First-principles data

Zr2Ti2C3 [C2/m, #12] / BLYP / computed band gap: 0.00 eV
Mg2Zn3SeSTe3 [C2221, #20] / TPSSh / computed band gap: 2.40 eV
KLaSn2O6 [I-42m, #121], +2% biaxial strain in the (001) plane, other dimensions held / HSE06@PBE / computed band gap: 2.85 eV
NaLiTlPO4 [I-4, #82] / DFT-HSE06 / computed band gap: 4.79 eV
MgCo2Sn [P4/mmm, #123] / PBEsol+SOC / computed band gap: 0.00 eV
KFeAlH6 [P312], on the lattice of KOsAlH6 / DFT-HSE06 / computed band gap: 3.47 eV
chalcopyrite CdSiAs2 [I-42d, #122], +2% uniaxial strain along [001] / sX-LDA / computed band gap: 1.13 eV; vs observed: unstrained CdSiAs2 (chalcopyrite, I-42d): band gap = 1.55 eV
Ge3Se2Te [P3m1, #156] / DFT-HSE06 / computed band gap: 0.80 eV
ZrMnGe [I4/mmm, #139], +2.25% uniaxial strain along [001] / DFT-PBEsol / computed band gap: 0.00 eV
C5H12N2S [P21/c, #14], at 1 GPa / HSE06+D3(BJ) / computed band gap: 5.10 eV
NiV2Ge2 [C2/m, #12] / AM05 / computed band gap: 0.00 eV
rock-salt CaO [Fm-3m], +2.4% uniaxial strain along [110] / PBE0 / computed band gap: 5.96 eV; vs observed: unstrained CaO (Fm-3m): band gap = 6.9 eV (direct, from optical data)
CsRbCdFeH6 [P3m1, #156] / rSCAN / computed band gap: 1.55 eV
Ba4Al6O12Te [I-43m], on the lattice of Sr4Al6O12Te / rMS-RPBEl / computed band gap: 3.68 eV
InSnTe2 [P4/mmm, #123] / DFT-HSE06 / computed band gap: 0.00 eV
Pb3MgSe4 [R-3m] / r2SCANh / computed band gap: 0.96 eV
CaWO4 [I41/a, #88] / GW (G₀W₀@PBE) / computed band gap: 6.07 eV
InSbSe3 [Cmc21, #36] / LAK / computed band gap: 0.72 eV; vs observed: InSbSe3 (α, orthorhombic): band gap = 1.1 eV
Mn3Si2Te6 [P-31c] / DFT-HSE06 (remark: not the ground state) / computed band gap: 0.87 eV
Mo2FePt9 [P4/mmm] / r2SCAN+rVV10 / computed band gap: 0.00 eV
Sn2H7N3O2 [P-1] / HSE06+D3(BJ) / computed band gap: 4.04 eV
Cs4RbKSb2 [P-62m, #189] / DFT-r2SCAN / computed band gap: 0.50 eV
RbK4AuAs2 [R-3m, #166] / HLE16 / computed band gap: 1.55 eV
rocksalt CdS [Fm-3m, #225] / GW (G₀W₀@PBE) / computed band gap: 0.87 eV; vs observed: CdS (phase not stated): band gap = 2.42 eV (direct, bulk)
C16H11ClO [P1], +1% biaxial strain in the (001) plane, other dimensions held / CAM-B3LYP / computed band gap: 5.82 eV
CoPtSi [P63/mmc, #194] / revTPSS / computed band gap: 0.00 eV
TlHgSbBr6 [P312, #149] / DD-r2SCANH / computed band gap: 3.14 eV
TaZrTi2O8 [P422, #89] / DFT-r2SCAN / computed band gap: 0.00 eV
K2CeAg2S4 [C2/m, #12], -3% uniaxial strain along [001] / DFT-HSE06 (remark: doubtful: the pseudopotential, basis or grid may have caused an error) / computed band gap: 1.36 eV
Rb3RhH6 [Fm-3m, #225], at 3 GPa / HSEsol / computed band gap: 4.70 eV
GeTe2 [P41212, #92] / mBJ / computed band gap: 0.86 eV; vs observed: GeTe2 (phase not stated): optical gap = 0.84 eV (film, annealed at 80 °C, partly crystallised, Tauc plot)
HgMg5Se4Te2 [P3m1, #156] / DFT-HSE06 / computed band gap: 1.38 eV